Computed values

Crystal; Space group; Functional; Result
Hf2PdZn16; R3m; DFT-r2SCAN; formation energy -0.19 eV per atom
Ni8Si2As; C2/m; DFT-r2SCAN; "absorption of a small sphere in water (400 to 700 nm) 20 μm²/μm³; absorption of a small sphere in water (700 to 1350 nm) 5.5 μm²/μm³"
Li2BiNpSe4; P2/m; DFT-r2SCAN; site moments (Np) 3.73 μB
La3Pt4Si4; Immm; DFT-r2SCAN; "states at the Fermi level per eV per atom of its element (La 5d) 0.79; states at the Fermi level per eV per atom of its element (La 4f) 0.083; states at the Fermi level per eV per atom of its element (Pt 5d) 0.34; states at the Fermi level per eV per atom of its element (Si 3p) 0.44"
LiAg2Cl6; P2_1/c; r2SCAN+rVV10; "electrons per atom (filled shells, Ag 4d) 9.4; band centre from the Fermi level (filled shells, Ag 4d) -3.90 eV; electrons per atom (filled shells, Cl 3p) 5.4; band centre from the Fermi level (filled shells, Cl 3p) -2.31 eV"
LiSrPuCl6; P-31c; r2SCAN+rVV10; "nearest neighbours (Li–Cl) 2.57 Å; nearest neighbours (Pu–Cl) 2.72 Å; nearest neighbours (Sr–Cl) 2.89 Å"
W2MoTe2S4; P-6m2; r2SCAN+rVV10 shifted to the HSE06 gap; "refractive index at long wavelengths 3.69; electronic permittivity 13.6; refractive index at 589 nm 4.22; birefringence at long wavelengths 0.906; birefringence at 589 nm 1.128; onset of direct absorption at 1 per μm 1.20 eV"
NiSb3; Im-3; DFT-r2SCAN; states at Fermi level with spin-orbit coupling 0.64 per eV per atom